Simulation summary

Formula; Space group; Case; Theory; Remark; Result
θ-Al2O3; C2/m; complex of silicon incorporated on the aluminum sublattice and hydrogen in an interstitial position, charge +1, spin 1/2, on the Al site with 4 O at a mean 1.77 Å, about C1 symmetry, nucleus: Al with 6 O at 1.86 to 1.99 Å, 4.0 Å from the atom with the most spin; DD-PBE0 on HSE06 geometries; this charge is never the stable one; "²⁷Al CQ 3.63 MHz; Voronoi spin population of the atom 0.006 electrons"
a Si vacancy with added H near the interface of pseudomorphic Si0.75Ge0.25 on Si(001); -; 3.4 Å into the Si from interface 1; r²SCAN; "one site in one model; the same calculation in HSE06 missed its lab check"; 0/-1 CTL relative to the Si0.75Ge0.25 VBM 0.31 eV